[r2SCAN on r2SCAN+rVV10 geometries] a free-standing (001) film of 9 cation layers cut from rutile (P42/mnm) TiO2, bare (remark: not checked against measurements; these methods wrongly put other TiO2 phases below rutile): energy relative to the bulk rutile (P42/mnm) phase = 467.3 meV per cation